When diboron trioxide-I (at a temperature of 300 K) is calculated with r2SCAN, the median phonon group velocity (heat-carrying modes, minimum-κ direction) is 2.2 km/s and the median relaxation time τ of the heat carriers in the most thermally resistive direction is 4.2 ps.
We ran r2SCAN on post-perovskite calcium metastannate (at a temperature of 300 K) and found that its median group velocity of heat-carrying phonons along the direction of highest thermal conductivity is 3.5 km/s and its median lifetime of heat-carrying phonons along the direction of highest thermal conductivity is 5.4 ps.
We ran r2SCAN on MgIrO4 [Pnc2, No. 30] (at a temperature of 300 K) and found that its median phonon group velocity (heat-carrying modes, minimum-κ direction) is 2.4 km/s and its median relaxation time τ of the heat carriers in the most thermally resistive direction is 31 ps.
We ran r2SCAN on SrWN3 [P1, No. 1] (at a temperature of 300 K) and found that its median group velocity of heat-carrying phonons along the direction of highest thermal conductivity is 1.9 km/s and its median lifetime of heat-carrying phonons along the direction of highest thermal conductivity is 9.5 ps.
We ran r²SCAN+rVV10 on graphite (carbon) [P6_3/mmc, No. 194] (at a temperature of 600 K) and found that its median phonon group velocity (heat-carrying modes, minimum-κ direction) is 2.3 km/s and its median relaxation time τ of the heat carriers in the most thermally resistive direction is 5.9 ps.
When ordered Hf0.5Ti0.5S3 [Pm, No. 6] (at a temperature of 300 K) is calculated with r²SCAN+rVV10, the median group velocity of heat-carrying phonons along the direction of highest thermal conductivity is 2.6 km/s and the median lifetime of heat-carrying phonons along the direction of highest thermal conductivity is 15 ps.
We ran r²SCAN+rVV10 on CsCd4P3 [P4/mmm, No. 123] (at a temperature of 300 K) and found that its median group velocity of heat-carrying phonons along the direction of highest thermal conductivity is 1.2 km/s and its median lifetime of heat-carrying phonons along the direction of highest thermal conductivity is 7.4 ps.
When cadmium metaarsenate [P-31m, No. 162] (at a temperature of 300 K) is calculated with r2SCAN, the median group velocity of heat-carrying phonons along the direction of highest thermal conductivity is 2.5 km/s and the median lifetime of heat-carrying phonons along the direction of highest thermal conductivity is 8.0 ps.
We ran r2SCAN on BaRhSbO6 [P312, No. 149] (at a temperature of 600 K) and found that its median phonon group velocity (heat-carrying modes, minimum-κ direction) is 1.7 km/s and its median relaxation time τ of the heat carriers in the most thermally resistive direction is 5.4 ps.
When CdGa4As4S [R3m, No. 160] (at a temperature of 600 K) is calculated with r2SCAN, the median group velocity of heat-carrying phonons along the direction of highest thermal conductivity is 1.8 km/s and the median lifetime of heat-carrying phonons along the direction of highest thermal conductivity is 12 ps.
When RbInTe2 [I4/mcm, No. 140] (at a temperature of 300 K) is calculated with r²SCAN+rVV10, the median phonon group velocity (heat-carrying modes, minimum-κ direction) is 0.91 km/s and the median relaxation time τ of the heat carriers in the most thermally resistive direction is 14 ps.
We ran r²SCAN+rVV10 on HfZr2Se6 [P-3m1, No. 164] (at a temperature of 600 K) and found that its median group velocity of heat-carrying phonons along the direction of highest thermal conductivity is 2.1 km/s and its median lifetime of heat-carrying phonons along the direction of highest thermal conductivity is 7.4 ps.
We ran r²SCAN+rVV10 on PtSeS [C2/m, No. 12] (at a temperature of 600 K) and found that its median group velocity of heat-carrying phonons along the direction of highest thermal conductivity is 2.2 km/s and its median lifetime of heat-carrying phonons along the direction of highest thermal conductivity is 27 ps.
We ran r²SCAN+U on Mg2FeO4 [Cmmm, No. 65] (at a temperature of 300 K) and found that its median group velocity of heat-carrying phonons along the direction of highest thermal conductivity is 3.9 km/s and its median lifetime of heat-carrying phonons along the direction of highest thermal conductivity is 4.6 ps.
We ran r²SCAN+rVV10 on ordered MoTe1.5Se0.5 [P-6m2, No. 187] (at a temperature of 600 K) and found that its median phonon group velocity (heat-carrying modes, minimum-κ direction) is 1.3 km/s and its median relaxation time τ of the heat carriers in the most thermally resistive direction is 66 ps.
We ran r²SCAN+rVV10 on Ba2YInTe5 [Cmc21] (at 300 K) and found that its median group velocity of heat-carrying phonons along the direction of highest thermal conductivity is 1.2 km/s and its median lifetime of heat-carrying phonons along the direction of highest thermal conductivity is 12 ps.